When a P2_1 HfZrO4 (001)/Im-3m Mo (100) stack is calculated with r2SCAN+rVV10 (remark: this method missed its lab check), the electronic permittivity of the film along the normal is 4.78.
We ran r2SCAN+rVV10 on a Fm-3m MgO (100)/Im-3m Ta (100) stack (remark: this method missed its lab check) and found that its electronic permittivity of the film along the normal is 3.02.
We ran r2SCAN+rVV10 on a Pn-3m SiC2N4 (100) (distorted by relaxation)/Im-3m Fe (100) stack (remark: this method missed its lab check) and found that its electronic permittivity of the film along the normal is 2.37.
We ran r2SCAN+rVV10 on a Pnma YAlO3 (001)/P4_2/mnm RuO2 (100) stack (remark: this method missed its lab check) and found that its electronic permittivity of the film along the normal is 3.94.
We ran r2SCAN+rVV10 on a P6_3/m Si3N4 (0001)/I4/mmm WSi2 (110) stack (remark: this method missed its lab check) and found that its electronic permittivity of the film along the normal is 4.10.
We ran r2SCAN+rVV10 on a Pm-3m LaAlO3 (110)/Fm-3m HfN (100) stack (remark: this method missed its lab check) and found that its electronic permittivity of the film along the normal is 4.51.
We ran r2SCAN+rVV10 on P63mc BeO(11-20) on P63/mmc Ti(10-10) (remark: this method missed its lab check) and found that its electronic permittivity of the film along the normal is 2.95.
We ran r2SCAN+rVV10 on a R-3c Al2O3 (01-12)/Im-3m Mo (100) stack (remark: this method missed its lab check) and found that its electronic permittivity of the film along the normal is 3.11.
We ran r2SCAN+rVV10 on an Ia-3 Lu2O3 (110)/Fm-3m NiSi2 (110) stack (remark: carriers leaked into the film; this method missed its lab check) and found that its electronic permittivity of the film along the normal is 3.93.
We ran r2SCAN+rVV10 on a Pnma SrHfO3 (010)/P-6m2 WC (10-10) stack (remark: this method missed its lab check) and found that its electronic permittivity of the film along the normal is 4.09.
We ran r2SCAN+rVV10 on an I-42m Zr3GeO8 (001)/Im-3m Mo (100) stack (remark: this method missed its lab check) and found that its electronic permittivity of the film along the normal is 4.56.
When P31c Si3N4(10-10) on Fm-3m Rh(110) is calculated with r2SCAN+rVV10 (remark: this method missed its lab check), the electronic permittivity of the film along the normal is 4.07.
We ran r2SCAN+rVV10 on a P-1 HfZrO4 (001)/Im-3m Fe (110) stack (remark: this method missed its lab check) and found that its electronic permittivity of the film along the normal is 4.52.
When a R-3m YOF (0001)/Fm-3m Pd (100) stack is calculated with r2SCAN+rVV10 (remark: this method missed its lab check), the electronic permittivity of the film along the normal is 3.11.
We ran r2SCAN+rVV10 on a C2/c Nb2O5 (100)/1L-MoS2 stack (remark: this method missed its lab check) and found that its electronic permittivity of the film along the normal is 5.78.
We ran r2SCAN+rVV10 on P42/nmc ZrO2(101) on monolayer MoS2 (remark: this method missed its lab check) and found that its electronic permittivity of the film along the normal is 5.11.